DFT results

hafnium zinc nitride (Hf2ZnN) (#166), (0001) in-plane biaxial strain of -1.2% / optB86b-vdW (remark: doubtful) / Fermi velocity averaged over the Fermi surface: 4.316 10⁵ m/s
Ca2CuIn intermetallic (#123), lattice parameters set to Ca2AgIn values / LAK (remark: doubtful) / Fermi velocity averaged over the Fermi surface: 5.277 10⁵ m/s
TaPd intermetallic (#129), (001) in-plane biaxial strain of -3% / DFT-PBEsol (remark: doubtful) / Fermi velocity averaged over the Fermi surface: 4.469 10⁵ m/s
La2YCd intermetallic (#123) / DFT (r2SCAN) / Fermi velocity averaged over the Fermi surface: 2.685 10⁵ m/s / intraband plasma frequency ωp (isotropic average): 3.332 eV / ħω_p,ab: 3.130 eV / unscreened plasma frequency along c: 3.701 eV / orientation-averaged ρλ product: 15.65 10⁻¹⁶ Ω m² / ρ0λ within the basal plane: 17.81 10⁻¹⁶ Ω m²
beta-ZrSi (#63), under biaxial strain of +3% in the (010) plane, other dimensions fixed / HISS (remark: doubtful) / Fermi velocity averaged over the Fermi surface: 4.803 10⁵ m/s
V2MoRh intermetallic (#225) / r2SCAN+SOC (remark: doubtful) / Fermi velocity averaged over the Fermi surface: 2.594 10⁵ m/s
Hf2NiIr intermetallic (#225) / r2SCAN-L (remark: doubtful) / Fermi velocity averaged over the Fermi surface: 4.423 10⁵ m/s
CuAg intermetallic (#129) / rev-vdW-DF2 (remark: doubtful) / Fermi velocity averaged over the Fermi surface: 10.84 10⁵ m/s
Mg2ScAu intermetallic (#99) / WC (remark: doubtful) / Fermi velocity averaged over the Fermi surface: 5.232 10⁵ m/s
AgPdAl2 (Fm-3m) / r2SCAN-L (remark: doubtful) / Fermi velocity averaged over the Fermi surface: 12.57 10⁵ m/s
CaYIr2 intermetallic (#123) / DFT (r2SCAN) (remark: doubtful) / Fermi velocity averaged over the Fermi surface: 7.044 10⁵ m/s
TiZnIn2 intermetallic (#123), lattice parameters set to ScZnIn2 values / TPSS (remark: doubtful) / Fermi velocity averaged over the Fermi surface: 5.175 10⁵ m/s
Au (R-3m) / DFT (r2SCAN) (remark: doubtful) / Fermi velocity averaged over the Fermi surface: 13.31 10⁵ m/s
PdAg (Pmmn) / DFT (r2SCAN) (remark: doubtful) / Fermi velocity averaged over the Fermi surface: 4.093 10⁵ m/s
Mg2CuSn intermetallic (#123), lattice parameters set to Mg2AuSn values / vdW-DF3-opt2 (remark: doubtful) / Fermi velocity averaged over the Fermi surface: 9.762 10⁵ m/s
α-Ta2C (P-3m1), +0.8% biaxial strain in the (11-20) plane / DFT (LDA) (remark: doubtful) / Fermi velocity averaged over the Fermi surface: 3.853 10⁵ m/s
Y2CuNi intermetallic (#123) / HSE12 (remark: doubtful) / Fermi velocity averaged over the Fermi surface: 6.481 10⁵ m/s
Ru2RhNi intermetallic (#10) / DFT (LDA) / Fermi velocity averaged over the Fermi surface: 3.613 10⁵ m/s
In2SnPb (I-4m2), -2% uniaxial strain along [010] / SOGGA (remark: doubtful) / Fermi velocity averaged over the Fermi surface: 9.918 10⁵ m/s
WTa intermetallic (#227), lattice parameters set to WMo values / r2SCAN+SOC (remark: doubtful) / Fermi velocity averaged over the Fermi surface: 6.949 10⁵ m/s
lanthanum platinum selenide (La2PtSe) (#166) / r2SCAN+SOC (remark: doubtful) / Fermi velocity averaged over the Fermi surface: 2.361 10⁵ m/s
ScZrRuZn (F-43m) / revTPSS (remark: doubtful) / Fermi velocity averaged over the Fermi surface: 3.531 10⁵ m/s
Y2NiMg (P4/mmm) / HISS (remark: doubtful) / Fermi velocity averaged over the Fermi surface: 5.173 10⁵ m/s
hafnium niobium carbide (HfNbC2) (#166), under biaxial strain of +3% in the (11-20) plane, other dimensions fixed / DFT (r2SCAN) / Fermi velocity averaged over the Fermi surface: 6.255 10⁵ m/s / intraband plasma frequency ωp (isotropic average): 5.663 eV / orientation-averaged ρλ product: 10.55 10⁻¹⁶ Ω m² / energy difference ΔE with respect to the unstrained lattice: 42.60 meV/atom / average of the two in-plane principal stresses (tension taken as positive): 18.05 GPa